Simulation summary

formula  space group  case  experimental value  theory  remark  result
CaLaN<sub>4</sub>  P4/mmm  -  -  r²SCAN+rVV10  -  D<sub>calc</sub> 4.76 g/cm³; E<sub>hull</sub> (compound itself excluded from the hull) 59 meV per atom; cohesive energy 5.14 eV per atom; D(E<sub>F</sub>) 0.44 per eV per atom
Ba<sub>3</sub>SrTa<sub>2</sub>O<sub>9</sub>  P-3m1  -  -  r2SCAN  -  equilibrium crystal shape (ECS) elongation 1; equilibrium crystal shape (ECS) flatness 1.31; surface energy weighted by Wulff facet area fractions 0.88 J/m²; nanoparticle formation energy (size 5 nm) -3.163 eV per atom; sphericity of the equilibrium crystal shape 0.92; contribution of {0001} to the surface area of the equilibrium crystal shape (ECS) 0.0 %
LiNbO3-type ZnTiO<sub>3</sub>  R3c  (11-20) facet  -  r2SCAN  -  E<sub>surf</sub> 1.4 J/m²
TiPd<sub>2</sub>  I4/mmm  -  -  r²SCAN with the RPA's correction  -  average vacancy-set energy with RPA correction 1.83 eV
D019 MoRh<sub>3</sub>  -  -  -  r2SCAN  -  D<sub>calc</sub> 12.00 g/cm³; E<sub>hull</sub> (compound itself excluded from the hull) -45 meV per atom; cohesive energy 5.73 eV per atom; D(E<sub>F</sub>) 0.83 per eV per atom
Cu<sub>2</sub>AlSe<sub>2</sub>S  P-3m1  spin polarisation off  -  HSE06  -  formation energy per atom -0.5 eV per atom
CrRh2Te4  C2/m  neutral Cr vacancy  -  r2SCAN  -  total magnetic moment difference (cell with one vacancy minus perfect cell) 4.35 μB
Zr<sub>2</sub>Ni<sub>3</sub>Al<sub>5</sub>  Cmc2<sub>1</sub>  -  -  r2SCAN  -  formation energy per atom -0.6 eV per atom
Ge<sub>2</sub>As<sub>2</sub>Te<sub>5</sub>  P-3m1  (0001) facet  -  r²SCAN+D4  -  ionization potential 4.8 eV
FePd<sub>3</sub>  I4/mmm  -  FePd3 (Pm-3m): band gap = 0 eV (a metal, no gap)  r2SCAN  -  theoretical band gap 0.0 eV
orthorhombic CaBr<sub>2</sub>  -  neutral calcium vacancy, Ca-rich  -  r²SCAN+rVV10  -  defect formation enthalpy ΔH<sub>f</sub> 9.4 eV
AgAlO<sub>2</sub>  P6<sub>3</sub>/mmc  (20-21) facet  -  r²SCAN+U+rVV10  may be polar  E<sub>surf</sub> 1.5 J/m²
Zr<sub>4</sub>CuO<sub>2</sub>  P6<sub>3</sub>/mmc  -  -  r2SCAN  -  D<sub>calc</sub> 6.95 g/cm³; E<sub>hull</sub> (compound itself excluded from the hull) 216 meV per atom; cohesive energy 6.15 eV per atom; D(E<sub>F</sub>) 0.45 per eV per atom
Ba<sub>18</sub>Sr<sub>35</sub>SnO<sub>54</sub>  P1  -  -  r2SCAN  -  D<sub>calc</sub> 5.42 g/cm³; E<sub>hull</sub> (compound itself excluded from the hull) 35 meV per atom; cohesive energy 5.22 eV per atom
CrSiS<sub>3</sub>  R-3  -  -  HSE06  -  theoretical smallest direct gap 2.53 eV
Tb<sub>2</sub>FeC<sub>4</sub>  Ibam  -  -  r²SCAN+rVV10  -  modulus of elasticity in shear 70 GPa; elastic modulus 183 GPa
ScIn<sub>2</sub>S<sub>4</sub>  Imma  -  -  r²SCAN+rVV10  -  formation energy per atom -1.2 eV per atom
Zr<sub>2</sub>PtSi<sub>2</sub>  C2/m  -  -  r2SCAN  -  modulus of elasticity in shear 77 GPa; elastic modulus 201 GPa
Cs<sub>16</sub>TlAg<sub>7</sub>Nd<sub>8</sub>Br<sub>48</sub>  Fm-3m  -  -  HSEsol  4f levels left out  theoretical band gap 3.8 eV
Hf<sub>4</sub>NiIr  I422  (110) facet  -  r2SCAN  -  E<sub>surf</sub> 2.1 J/m²
LuBiTe3  R-3m  neutral Te vacancy, Te-rich  -  r²SCAN+rVV10  -  defect formation enthalpy ΔH<sub>f</sub> 1.9 eV
Ge11SiN16  Pm  -  -  r²SCANh  -  cell volume per atom 12 A^3/atom
YAg<sub>6</sub>Si<sub>2</sub>  P4/mmm  -  -  r2SCAN  -  E<sub>form</sub> of the lowest-energy stoichiometric antisite pair 1.06 eV
Zn<sub>2</sub>SnS<sub>4</sub>  I-42m  (101) facet  -  HSE06, as a correction to r²SCAN+rVV10  -  ionization energy of the lowest-energy surface (HSE06) 7.02 eV; EA (HSE06) 4.22 eV
CeRu2B2  Fddd  -  -  r2SCAN  -  formation energy per atom -0.6 eV per atom
Co<sub>2</sub>Al  P4/mmm  -  -  r2SCAN  -  cell volume per atom 11 A^3/atom
Sr4Mg4Co3Sn(PO4)8  P1  -  -  r²SCAN+U  the magnetic order is undecided  magnetic moment 0.1 μB per atom
Sc<sub>5</sub>Co<sub>2</sub>In<sub>4</sub>  Pbam  -  -  r2SCAN  -  formation energy per atom -0.5 eV per atom
TiTaN  Pmn21  -  -  r2SCAN  -  K<sub>0</sub> 249 GPa
Nowotny–Juza LiZnN  -  -  density = 4.61 g/cm³ (antifluorite type)  r2SCAN  -  D<sub>calc</sub> 4.98 g/cm³; E<sub>hull</sub> (compound itself excluded from the hull) -96 meV per atom; cohesive energy 3.00 eV per atom
A15 Mo3Si  Pm-3n  -  -  r2SCAN  -  equilibrium crystal shape (ECS) elongation 1; equilibrium crystal shape (ECS) flatness 1; surface area fraction of the dominant form on the equilibrium crystal shape 46 %; surface energy weighted by Wulff facet area fractions 2.81 J/m²; nanoparticle formation energy (size 5 nm) -0.016 eV per atom; sphericity of the equilibrium crystal shape 0.98
Ba<sub>2</sub>GeTe<sub>4</sub>  P2<sub>1</sub>/m  -  -  r²SCAN+rVV10  -  magnetic moment 0.0 μB per atom